Calculated properties

1. Cu_6 on clean AlN(10-10), most stable 3D or vertical isomer: r²SCAN+rVV10 shortest Cu-Cu distance within the cluster 2.31 Å, shortest distance to a surface N atom 1.92 Å, net Bader charge on the cluster -0.30 e, net Hirshfeld spin moment on the cluster 0.0 μB, adhesion energy against the free cluster frozen in this shape (positive if bound) 8.75 eV
2. amorphous InGaZnO4 (cooled at 270 K/ps), Ga atom (bonded to 4 O; 3.68 Å from the defect) at an O vacancy holding one H (charge -1; as H on metal; the missing O was bonded to 2 In and 1 Zn; nearest metals In at 1.9 Å, In at 2.0 Å, In at 2.6 Å, Ga at 3.2 Å and Ga at 3.3 Å): LAK on r²SCAN geometries (remark: such values missed their lab check; a learned potential made the glass; metals trap two of the electrons, and in HSE06 such forms are almost never as stable as charge +1; includes a lasting rearrangement of the glass; the sign means little, as η is near 1) quadrupole coupling C_Q of ⁷¹Ga 16.7 MHz
3. amorphous SiO2 with 4.1 Si-CH3 per nm², reaction MoCl5 → MoCl4* + Cl* (opening one of the surface's Si-O bonds), 1.45 nm² cell: r²SCAN+rVV10 (remark: this method missed its lab check on barriers; may include the release of crowding strain; one patch of a glass that a learned potential made; the slab may have a lower form) activation barrier (from the adsorbed state) 1.78 eV, transition-state energy (relative to the separated reactants) 1.26 eV
4. single hydrogen atom at an oxygen vacancy site in amorphous In-Ga-Zn oxide, cation ratio In:Ga:Zn = 3:2:1, charge -1, H coordinated by Ga at 1.57 Å and In at 2.27 Å, nearest-neighbour O of H at 2.40 Å: DFT (r2SCAN) (remark: a learned potential made the glass; this method's wavenumbers just missed their lab check) highest harmonic wavenumber of H 1905 cm-1, Bader charge of H -0.46 e